Computed values

compound, system, theory, remark, result
the reaction SiH2I2* → SiHI2* + H* on Si-terminated tetragonal MoSi2(112), -, optB88-vdW//rev-vdW-DF2, the same calculation in rev-vdW-DF2 missed its lab check, Ea from the adsorbed reactant 0.26 eV; energy of the activated complex relative to the reactant in the gas phase -0.45 eV
reaction CN* → C* + N* on Si-terminated C49-TiSi2(021) (axes a < c < b), -, optB88-vdW//rev-vdW-DF2, the same calculation in rev-vdW-DF2 missed its lab check, Ea from the adsorbed reactant 0.62 eV
reaction AlCpI2* → AlCpI* + I* on Al/Sc-terminated Al3Sc(111), -, r2SCAN+rVV10//rev-vdW-DF2, the same calculation in rev-vdW-DF2 missed its lab check, Ea from the adsorbed reactant 0.11 eV; energy of the activated complex relative to the reactant in the gas phase -2.27 eV
elementary step RuH(PF3)* + * → Ru(PF3)* + H* on Ru(0001), -, r2SCAN+rVV10//rev-vdW-DF2, the same calculation in rev-vdW-DF2 missed its lab check; a bond is so stretched that an adsorbate may be little more than its pieces; a ligand is bound by another atom than usual, Ea from the adsorbed reactant 0.19 eV
cyclo[CH(SiCl)CHCHCHCH]* decomposition to (Cp)* and SiCl* over Si-terminated TiSi(210) (indexed with b < c < a), -, r2SCAN+rVV10//rev-vdW-DF2, the same calculation in rev-vdW-DF2 missed its lab check; the saddle has no imaginary mode on a rigid slab, Ea from the adsorbed reactant 0.52 eV
the reaction Rh(CH2CHCH2)2(CH2CHCH)* → Rh(CH2CHCH2)2* + CH2CHCH* on Rh(211), -, optB88-vdW//rev-vdW-DF2, the same calculation in rev-vdW-DF2 missed its lab check; the saddle is mainly another motion than the bond's breaking, Ea from the adsorbed reactant 0.15 eV
CH3CH(CH3)NC(CH2)NCH(CH3)CH3* → CH3CH(CH3)NCCH2* + CH3CH(CH3)N* on Si-terminated NiSi2(111), -, rev-vdW-DF2, this method missed its lab check, Ea from the adsorbed reactant 0.98 eV
dissociation of adsorbed cyclo[C(CH2CH3)(O)CHCHCHCHCH] into cyclo[C(CH2CH3)(O)CCHCHCHCH]* and H* on Mo(321), -, optB88-vdW//rev-vdW-DF2, the same calculation in rev-vdW-DF2 missed its lab check, Ea from the adsorbed reactant 0.92 eV
reaction Ni(tmeda)Cl2* → Ni(CH3N(CH2)CH2CH2N(CH3)CH3)Cl2* + H* on Al/Ni-terminated NiAl(110) precovered with 12.2 Al per nm², "1.64 nm² cell, tmeda: tetramethylethylenediamine", optB88-vdW//rev-vdW-DF2, "the same calculation in rev-vdW-DF2 missed its lab check on clean surfaces' barriers; an adsorbed state may be short-lived; it may split as it lands; only an estimate, as no saddle converged", Ea from the adsorbed reactant 0.80 eV
dissociation of adsorbed Al(CH3)2Cl into Al(CH3)2* and Cl* on Al-terminated RuAl(100), -, RPBE//rev-vdW-DF2, -, Ea from the adsorbed reactant 0.46 eV; energy of the activated complex relative to the reactant in the gas phase -0.42 eV
the reaction Al(CH3)I* → AlI* + CH3* on Al-terminated γ-TiAl(110), -, RPBE//rev-vdW-DF2, -, Ea from the adsorbed reactant 0.42 eV
reaction Ir(MeCp)(cod)* → Ir(cyclo[CCH2CH2CHCHCH2CH2CH])(MeCp)* + H* on Ir(111) precovered with 1.2 (MeCp) per nm², "1.61 nm² cell, cod: 1,5-cyclooctadiene", rev-vdW-DF2, "this method missed its lab check on clean surfaces' barriers; the barrier may be too high, as the path starts above the reactants' lowest state", Ea from the adsorbed reactant 0.75 eV
Al(N(CH3)2)2F(ad) → Al(N(CH3)2)F(ad) + N(CH3)2(ad) on RhAl(110) (Al/Rh-terminated), -, rev-vdW-DF2, this method missed its lab check, Ea from the adsorbed reactant 0.70 eV; energy of the activated complex relative to the reactant in the gas phase -2.04 eV
decomposition of CH2CH* into CH2C* and H* over Ni/Si-terminated NiSi(010) (lattice constants ordered b < a < c), -, rev-vdW-DF2, "this method missed its lab check; the barrier may be too low, as DFT didn't follow the whole path", Ea from the adsorbed reactant 0.98 eV
elementary step CH3C(CH2)O* + * → CH3C(CH)O* + H* on Cu(111), -, RPBE//rev-vdW-DF2, -, Ea from the adsorbed reactant 1.14 eV
SiClN(CH3)2(a) → N(CH3)2(a) + SiCl(a) on the (110) face of CsCl-prototype RuSi terminated by both Ru and Si, -, optB88-vdW//rev-vdW-DF2, the same calculation in rev-vdW-DF2 missed its lab check, Ea from the adsorbed reactant 1.03 eV
"surface step cyclo[CH(SiCl3)CHCHCHCH]* → cyclo[CH(SiCl2)CHCHCHCH]* + Cl* on the Ni-terminated δ-Ni2Si(100) surface, axes b < a < c", -, RPBE//rev-vdW-DF2, "the barrier may be too low, as DFT didn't follow the whole path", Ea from the adsorbed reactant 1.76 eV; energy of the activated complex relative to the reactant in the gas phase 0.95 eV
dissociation of adsorbed CH3CH2CH2CH3 into CH3CH2CH2CH2* and H* on Si-terminated CoSi2(111), -, r2SCAN+rVV10//rev-vdW-DF2, the same calculation in rev-vdW-DF2 missed its lab check, Ea from the adsorbed reactant 1.14 eV; energy of the activated complex relative to the reactant in the gas phase 0.77 eV
"SiH2Cl2* ⟶ SiHCl2* + H* at the Si-terminated (011) facet of RhSi (MnP structure type, lattice constants b < a < c)", -, optB88-vdW//rev-vdW-DF2, the same calculation in rev-vdW-DF2 missed its lab check, Ea from the adsorbed reactant 0.06 eV; energy of the activated complex relative to the reactant in the gas phase -0.48 eV
the reaction CH2C* → CH2* + C* on Al/Ir-terminated IrAl(110), -, RPBE//rev-vdW-DF2, -, Ea from the adsorbed reactant 2.17 eV
bond cleavage in Ta(NH)F3* yielding Ta(NH)F2* + F* on ε-TaN(10-11) terminated by N atoms, -, RPBE//rev-vdW-DF2, an earlier saddle may be higher, Ea from the adsorbed reactant 0.62 eV
reaction Ti(CH3CH(CH3)OH)(CH3CH(CH3)O)N* → Ti(CH3CH(CH3)O)N* + CH3CH(CH3)OH* on N/Ti-terminated TiN(100), -, r2SCAN+rVV10//rev-vdW-DF2, the same calculation in rev-vdW-DF2 missed its lab check; the top lies below the separated reactants or products, Ea from the adsorbed reactant 0.67 eV
the reaction CH3CHCHC* → CH2CHCHC* + H* on Al-terminated Al3Ti(110), -, optB88-vdW//rev-vdW-DF2, the same calculation in rev-vdW-DF2 missed its lab check, Ea from the adsorbed reactant 1.20 eV
dissociation of adsorbed TaF3 into TaF2* and F* on Si-terminated TaSi2(10-12), -, r2SCAN+rVV10//rev-vdW-DF2, the same calculation in rev-vdW-DF2 missed its lab check, Ea from the adsorbed reactant 0.58 eV; energy of the activated complex relative to the reactant in the gas phase -2.86 eV